Computed values

Formula	Space group	System	Method	Remark	Result
H solute at the Σ7(0001) twist GB in hcp Ru	-	segregant areal density 0.75 nm^-2	RPBE	the same calculation in r2SCAN missed its lab check	segregation energy at the most favorable segregation site, referenced to the lowest-energy bulk Ru site (negative means segregation is favorable) -0.20 eV
RuAl	No. 221	Li diffusing by the vacancy mechanism, Al-site species + V_Al pair, chemical-potential range cut off by elemental precipitation or spontaneous vacancies, stability against other compounds not imposed	r2SCAN meta-GGA	this method missed its lab check; a structure wasn't relaxed in its final electronic state; an upper bound; the vacancy wasn't relaxed in its final electronic state; diffusion in real samples may be far faster	Ru-rich activation energy for diffusion via equilibrium vacancies 5.27 eV; Al-rich activation energy for diffusion via equilibrium vacancies 6.69 eV
WSi₂	No. 139	Na diffusing by the vacancy mechanism, substituting for Si, as a complex with a vacant Si site	optB86b-vdW on r2SCAN geometries	the same calculation in r2SCAN missed its lab check; may not be converged with the cell's size	Q at fixed vacancy concentration 0.92 eV
(101) face of α-cristobalite (SiO₂) bearing 4.9 chlorine atoms per square nanometer	-	Mo(CO)6 adsorbed, 1.63 nm² supercell, gas pressure 10 Pa	transition-state theory on ωB97M-V//r2SCAN+rVV10	not checked against measurements	log10 of the equilibrium fractional coverage by the intact molecule at 250 °C, ignoring reactions -8.8